First-principles data

Q: What does rVV10 give for Ti2SnSSe5 (space group P3m1) (on the lattice of Hf2SnSSe5) (remark: without LO-TO splitting)?
A: The maximum zone-center phonon frequency (no LO-TO splitting) is 269 cm-1.

Task: estimate the DFT (r2SCAN) result for ordered Sn0.375Si0.125Ge0.5 (space group Cm) (+1.5% uniaxial strain along [001]).
Answer: lattice parameter along the a axis 14.10 angstrom, lattice constant b 4.201 angstrom, lattice constant c 7.457 angstrom, density ρ 5.147 g/cm^3, ⟨d_NN⟩ 2.539 angstrom and shortest center-to-vertex distance in the Ge coordination polyhedron 2.473 angstrom

Q: What does DFT (PBEsol) give for Cu2ZnGeTe4 (space group I-42m) (+1.5% uniaxial strain along [100])?
A: The volume is 27 Å³/atom.

Q: What does DFT (PBEsol) give for BeGeNa2SSe3 (space group P1) (-0.75% biaxial strain in the (001) plane)?
A: The frequency of the lowest Γ-point optical mode (negative values denote imaginary frequencies) is 61.61 cm-1, the one-third of the trace of the high-frequency dielectric tensor is 5.828 and the isotropically averaged refractive index n(λ → ∞) is 2.414.